cubic hafnium tungstate in P2₁3, #198, oxygen interstitial; HSE06; (2+/+) defect level above the top of the valence band: 1.80 eV; (2+/+) defect level below the bottom of the conduction band: 3.64 eV; (+/0) defect level above the top of the valence band: 2.11 eV; (+/0) defect level below the bottom of the conduction band: 3.32 eV; (0/2−) defect level above the top of the valence band: 2.95 eV; (0/2−) defect level below the bottom of the conduction band: 2.49 eV
Ag2GaBS4 in I-4, Be on B's site; r2SCAN with HSE06 band edges; (0/−) defect level above the top of the valence band: 0.14 eV; (0/−) defect level below the bottom of the conduction band: 2.68 eV